rock-salt scandium arsenide (space group Fm-3m, #225) by SCAN => density of states within about 0.2 eV of the Fermi level 0.108 states/eV per atom
Bi4Cd4CaSr (space group P2/m, #10), +3% biaxial strain in the (001) plane by DFT-PBEsol (remark: doubtful: the average over energy may be far from the value at the Fermi level itself, and can even change the other way) => density of states within about 0.2 eV of the Fermi level 0.048 states/eV per atom